Formula	Space group	System	Functional	Hole effective mass mh* harmonically averaged over directions [m₀]
SrZrO3	Pm-3m	on the lattice of SrTiO3	revTPSS	0.569